{"formula": "BaSbAsO₆", "sg": "P312", "xc": "LDA", "lowest ω_opt(Γ) (< 0 if imaginary) [1/cm]": 98.92, "average electronic part of the relative permittivity": 3.571, "static refractive index n(0) averaged over directions": 1.890, "extraordinary minus ordinary refractive index": -0.138}
{"formula": "KAgSe", "sg": "P4/nmm", "xc": "PBEsol", "lowest ω_opt(Γ) (< 0 if imaginary) [1/cm]": 43.40}
{"formula": "9R-BaSiO₃", "case": "(112̄0)-plane biaxial strain: -1.2%", "xc": "r²SCAN", "lowest ω_opt(Γ) (< 0 if imaginary) [1/cm]": 117.9, "average electronic part of the relative permittivity": 3.672, "static refractive index n(0) averaged over directions": 1.916, "measured": "unstrained BaSiO3 (amorphous): refractive index 1.646 (at 589 nm)"}
{"formula": "CuNa₄RbO₂Se", "sg": "P4/mmm", "xc": "PBEsol", "lowest ω_opt(Γ) (< 0 if imaginary) [1/cm]": 61.05, "average electronic part of the relative permittivity": 3.733, "static refractive index n(0) averaged over directions": 1.932}